In5Ga2P5As2 (Imm2), Si substituting for As (next to 4 In), 1 in 4 / r2SCAN (remark: doubtful) / substitution energy 1.68 eV
Mo3Ge4Si2 (C2/m), As substituting for Ge (next to 3 Ge, 5 Mo and 2 Si), 1 in 12 / PBEsol / substitution energy 0.24 eV
dihafnium silicide (I4/mcm), rhodium at the silicon position (RhSi), 1 out of 8 / PET-OMat-S (machine-learned potential) / substitution energy 0.83 eV
KNaGdTaO5 (P4/nmm), fluorine at the oxygen position (FO) (4-fold site), 1 out of 20 / PBEsol / substitution energy 0.72 eV
ceria (cerium(IV) oxide), hafnium at the cerium position (HfCe), 1 out of 8 / PBEsol (remark: doubtful) / substitution energy 0.51 eV
enargite-type copper(I) tetrathiophosphate, mercury at the copper position (HgCu) (site 1 of 2), 1 out of 12 / r2SCAN+rVV10 / substitution energy 1.96 eV
fluorite-type cobalt disilicide (Fm-3m), magnesium at the silicon position (MgSi), 1 out of 16 / SevenNet-l3i5 (machine-learned potential) / substitution energy 1.46 eV
MgCu2GeTe4 (I-42m), Hg substituting for Cu, 1 in 10 / PET-OMat-S (machine-learned potential) / substitution energy 0.31 eV
LuSi2NbO8 (I-4), germanium at the silicon position (GeSi) (site 2 of 2), 1 out of 8 / PBEsol / substitution energy 3.31 eV
In2GaP2Sb (Cm), Sn substituting for In (next to 3 P and 1 Sb), 1 in 12 / PET-MAD-S 1.6 (machine-learned potential) / substitution energy 0.77 eV
ScZrSnC (P-3m1), niobium at the scandium position (NbSc), 1 out of 8 / PET-OMAD-S (machine-learned potential) / substitution energy 0.04 eV
CsCl-type rhodium aluminide, cobalt at the rhodium position (CoRh), 1 out of 16 / BEEF-vdW / substitution energy 1.11 eV